Simulation summary

When CuNiO2 in Pmmm (1 + 1 superlattice) is calculated with r²SCAN, the volume is 10 A^3/atom.
We ran PBEsol+DMFT on TaNbCr$_{3}$Co intermetallic in P2/m (superlattice period 1 + 1) and found that its maximum long-time d-shell magnetic moment in the paramagnetic phase is 0.339 μB, its largest equal-time local magnetic moment of any d shell is 1.976 μB and its m*/m$_{band}$ is 1.306.